Computed values

- Cu4GaTe5(11-20) slab (R3m), 4.2 Å thick film: r2SCAN mean NN distance 2.534 Å, slab thickness between the outermost nuclei 2.992 Å, shortest interatomic distance 2.454 Å
- Zr3Se2(1 0 0) slab (I4/mmm), 7.3 Å thick film: r2SCAN mean NN distance 2.717 Å, slab thickness between the outermost nuclei 5.995 Å, shortest interatomic distance 2.647 Å
- InAl2P2Sb(0 1 0) slab (Imm2), 12.4 Å thick film: HSE06 mean NN distance 2.454 Å, slab thickness between the outermost nuclei 11.22 Å, shortest interatomic distance 2.345 Å
- Sr2Sn2Bi, (110) film, about 9 Å thick (on the ordered crystal's own axes), with In for the outermost Sn: PBEsol mean NN distance 3.153 Å, out-of-plane distance between the outermost atoms 7.124 Å, nearest-neighbour distance from a substitution site to the rest of the slab 3.034 Å
- ScNi2B2C, (100) film, about 8 Å thick (on the ordered crystal's own axes), with Cu for the outermost Ni: PBEsol mean NN distance 1.791 Å, out-of-plane distance between the outermost atoms 6.874 Å, nearest-neighbour distance from a substitution site to the rest of the slab 2.055 Å
- LaInOSe2(1 0 0) slab (P4/nmm), 4.1 Å thick film: HSE06 mean NN distance 2.408 Å, slab thickness between the outermost nuclei 3.041 Å, shortest interatomic distance 2.214 Å
- In2Ga2BAs5 (R3m), (11-20) surface, 8.0 Å film: r2SCAN mean NN distance 2.359 Å, slab thickness between the outermost nuclei 7.074 Å, shortest interatomic distance 2.031 Å
- MgPb2SnSe4(0 1 0) slab (C2/m), 10.4 Å thick film: r2SCAN mean NN distance 2.736 Å, slab thickness between the outermost nuclei 8.678 Å, shortest interatomic distance 2.552 Å
- NiNb2S6 (C2/m), sheet, 1 layer: r2SCAN+rVV10 mean NN distance 2.318 Å, out-of-plane distance between the outermost atoms 3.536 Å, cell parameter a 3.278 Å, cell parameter along the b axis 17.62 Å
- Nb4NiAs(1 0 1) slab (P4/mcc), 3.9 Å thick film: r2SCAN mean NN distance 2.507 Å, slab thickness between the outermost nuclei 2.964 Å, shortest interatomic distance 2.374 Å
- GaGe2Bi, (110) thin film, ~8 Å thick, outermost Bi replaced by Sn: PBEsol mean NN distance 2.528 Å, out-of-plane distance between the outermost atoms 7.347 Å, nearest-neighbour distance from a substitution site to the rest of the slab 2.609 Å
- In4S3Se3 (Pm), sheet, 2 layers: r2SCAN+D3(BJ) mean NN distance 2.557 Å, out-of-plane distance between the outermost atoms 25.40 Å, mean interlayer d-spacing 13.63 Å
- Heusler TiPd2Sn(1 1 0) slab, 6.8 Å thick film: r2SCAN mean NN distance 2.712 Å, slab thickness between the outermost nuclei 4.862 Å, shortest interatomic distance 2.654 Å
- Ba2CuP2O8(0 0 1) slab (C2/m), 6.6 Å thick film: HSE06 (remark: not the ground state) mean NN distance 1.730 Å, slab thickness between the outermost nuclei 4.472 Å, shortest interatomic distance 1.504 Å
- HfTa2Al2, (100) thin film, thickness ≈ 11 Å, indices referred to the ordered cell, Ga substituted for the outermost Al: PBEsol mean NN distance 2.637 Å, out-of-plane distance between the outermost atoms 9.162 Å, nearest-neighbour distance from a substitution site to the rest of the slab 2.542 Å
- NiS2 (P21/c), sheet, 2 layers: r2SCAN+rVV10 mean NN distance 2.134 Å, out-of-plane distance between the outermost atoms 4.583 Å, mean interlayer d-spacing 3.388 Å
- La2Co2Ge2N(0 1 0) slab (C2/m), 3.9 Å thick film: r2SCAN mean NN distance 2.087 Å, slab thickness between the outermost nuclei 2.221 Å, shortest interatomic distance 1.729 Å
- RhGa4(1 0 1) slab (P-421c), 7.9 Å thick film: r2SCAN mean NN distance 2.495 Å, slab thickness between the outermost nuclei 6.277 Å, shortest interatomic distance 2.419 Å
- Y3Cu2Zn4(0 0 1) slab (C2/m), 15.1 Å thick film: r2SCAN mean NN distance 2.652 Å, slab thickness between the outermost nuclei 13.04 Å, shortest interatomic distance 2.462 Å
- PdCo3SiGe3 (Cm), (010) surface, 3.6 Å film: r2SCAN mean NN distance 2.236 Å, slab thickness between the outermost nuclei 3.151 Å, shortest interatomic distance 2.153 Å
- NdOBr(1 0 0) slab (P4/nmm), 4.0 Å thick film: PBEsol mean NN distance 2.511 Å, slab thickness between the outermost nuclei 3.056 Å, shortest interatomic distance 2.231 Å
- TiTa(1 1 0) slab (P4/mmm), 8.2 Å thick film: r2SCAN mean NN distance 2.756 Å, slab thickness between the outermost nuclei 6.409 Å, shortest interatomic distance 2.732 Å
- Zr2Co2Sn(1 0 0) slab (P4/mbm), 10.6 Å thick film: r2SCAN mean NN distance 2.599 Å, slab thickness between the outermost nuclei 9.179 Å, shortest interatomic distance 2.481 Å
- ordered Mg0.4Cd0.2Zn0.4Se(11-20) slab (R3m), 8.2 Å thick film: HSE06 mean NN distance 2.477 Å, slab thickness between the outermost nuclei 6.952 Å, shortest interatomic distance 2.393 Å
- SrHfPd2(1 1 0) slab (P4/mmm), 9.6 Å thick film: r2SCAN mean NN distance 2.805 Å, slab thickness between the outermost nuclei 8.376 Å, shortest interatomic distance 2.635 Å
- ordered W0.5Mo0.5S0.5Te1.5 (P21/m), freestanding sheet, number of layers: 2: r2SCAN+rVV10 mean NN distance 2.563 Å, out-of-plane distance between the outermost atoms 10.66 Å, mean interlayer d-spacing 6.975 Å
- V2MoPd(1 1 0) slab (P4/mmm), 4.3 Å thick film: r2SCAN mean NN distance 2.424 Å, slab thickness between the outermost nuclei 2.107 Å, shortest interatomic distance 2.379 Å
- Zr3SnN(1 0 0) slab (Cmcm), 3.4 Å thick film: r2SCAN mean NN distance 2.269 Å, slab thickness between the outermost nuclei 2.240 Å, shortest interatomic distance 2.022 Å
- Mg4CuGa(0 0 1) slab (C2/c), 7.2 Å thick film: r2SCAN mean NN distance 2.641 Å, slab thickness between the outermost nuclei 6.368 Å, shortest interatomic distance 2.463 Å
- RbCrF6(11-20) slab (R-3), 7.5 Å thick film: PBEsol mean NN distance 1.908 Å, slab thickness between the outermost nuclei 6.489 Å, shortest interatomic distance 1.746 Å
- Ta2NbW3Mo6(0 0 1) slab (Immm), 13.4 Å thick film: r2SCAN mean NN distance 2.703 Å, slab thickness between the outermost nuclei 11.19 Å, shortest interatomic distance 2.637 Å
- ordered Ba0.5Ca1.5Ge(0 1 0) slab (Pmc21), 9.0 Å thick film: HSE06 mean NN distance 3.068 Å, slab thickness between the outermost nuclei 7.391 Å, shortest interatomic distance 3.010 Å